First-principles data

| Compound | Symmetry | Case | Method | Remark | Surface energy [J/m²] |
|---|---|---|---|---|---|
| BaOsFeO6 | P312 | (11-20) surface, 10.2 Å film | CHGNet 0.3.0 (machine-learned potential) | - | 0.44 |
| Nb3B2 | P4/mbm | (101)-oriented surface, 7.2-Å-thick slab | DFT (PBEsol) | - | 3.60 |
| FeCo3Ni3 | R3m | (11-20) surface, 6.1 Å film | MACE-MPA-0 (machine-learned potential) | - | 2.49 |
| PtPd6Au2 | C2/m | (100)-oriented surface, 8.3-Å-thick slab | r2SCAN+SOC | - | 1.66 |
| In2S | P31m | (10-10)-oriented surface, 11.4-Å-thick slab | BEEF-vdW | doubtful: it includes the strain energy of another functional's geometry | 0.28 |
| MnCu3Al4 | P4/mmm | (110)-oriented surface, 6.2-Å-thick slab | hybrid DFT (HSE06) | doubtful: it includes the strain energy of another functional's geometry | 1.02 |
| CaWO4 | P2/c | (010)-oriented surface, 5.8-Å-thick slab | revTPSS | doubtful: it includes the strain energy of another functional's geometry | 0.32 |
| Zr2AlN | R-3m | (11-20)-oriented surface, 8.0-Å-thick slab | optB88-vdW | doubtful: it includes the strain energy of another functional's geometry | 2.06 |
| HfZr2TiO8 | Imm2 | (010)-oriented surface, 10.1-Å-thick slab | LDA+U | doubtful: it includes the strain energy of another functional's geometry | 1.35 |
| Pu2Ni2Sn | P4/mbm | (100) surface, 3.5 Å film | optPBE-vdW | not the ground state; doubtful: it includes the strain energy of another functional's geometry | 1.34 |
| CaNi4Sn2 | I4/mcm | (101)-oriented surface, 5.4-Å-thick slab | r2SCAN+rVV10+SOC | doubtful: it includes the strain energy of another functional's geometry | 1.48 |
| Sr2CeO4 | Pbam | (100)-oriented surface, 6.1-Å-thick slab | DFT (r2SCAN) | - | 1.24 |
| Ca2In3 | Fdd2 | (100)-oriented surface, 10.8-Å-thick slab | hybrid DFT (HSE06) | doubtful: it includes the strain energy of another functional's geometry | 0.70 |
| M'-GdTaO4 | - | (010)-oriented surface, 10.9-Å-thick slab | PBEsol+SOC | - | 0.72 |
| MgAgCu2 | I4/mmm | (100)-oriented surface, 5.8-Å-thick slab | DFT-LDA | doubtful: it includes the strain energy of another functional's geometry | 1.53 |
| NaSr3Sb2H | Immm | (100) surface, 9.4 Å film | DFT (PBEsol) | - | 0.81 |
| Cr3Al4 | I4/mmm | (100) surface, 7.5 Å film | DFT (r2SCAN) | doubtful: it includes the strain energy of another functional's geometry | 1.86 |
| TaPd5Al4 | P4/mmm | (101)-oriented surface, 8.7-Å-thick slab | HSE12s | doubtful: it includes the strain energy of another functional's geometry | 1.90 |
| LaPdAuAg | R3m | (11-20)-oriented surface, 4.6-Å-thick slab | DFT (r2SCAN) | - | 1.02 |
| ZrNiGe | P6_3mc | (10-10)-oriented surface, 14.1-Å-thick slab | DFT (PBEsol) | - | 2.43 |
| V4WIr5 | P4/mmm | (110) surface, 5.8 Å film | DFT (r2SCAN) | - | 3.35 |
| α′-Ag3In | - | (111)-oriented surface, 4.8-Å-thick slab | BEEF-vdW | - | 0.53 |
| Ta5Cu | C2/m | (110)-oriented surface, 12.8-Å-thick slab | optB88-vdW | doubtful: it includes the strain energy of another functional's geometry | 2.78 |
| Li6AsSb | P-6m2 | (11-20)-oriented surface, 9.0-Å-thick slab | DFT (PBEsol) | - | 0.59 |
| CmCl3 | P6_3/m | (10-10)-oriented surface, 6.4-Å-thick slab | PBEsol+U | doubtful: it includes the strain energy of another functional's geometry | 0.13 |
| BaRh2GeP | I4mm | (100) surface, 4.0 Å film | vdW-DF3-opt1 | doubtful: it includes the strain energy of another functional's geometry | 1.34 |
| Ba2NiF6 | P-3m1 | (0001) surface, 9.0 Å film | r2SCAN+rVV10 | - | 0.61 |
| HgIn2PbCl4 | C2/m | (010)-oriented surface, 8.7-Å-thick slab | DFT (PBEsol) | - | 0.19 |
| BaAg3In | I4mm | (100)-oriented surface, 10.0-Å-thick slab | DFT (r2SCAN) | - | 0.67 |
| HfZrTi2N4 | P4mm | (110)-oriented surface, 6.6-Å-thick slab | DFT-LDA | doubtful: it includes the strain energy of another functional's geometry | 1.79 |
| Ir2CoGe4 | C2/m | (001)-oriented surface, 11.1-Å-thick slab | SevenNet-l3i5 (machine-learned potential) | - | 1.00 |
| Cu3Ge | Pm-3m | (311) surface, 5.5 Å film | DFT-LDA | doubtful: it includes the strain energy of another functional's geometry | 1.50 |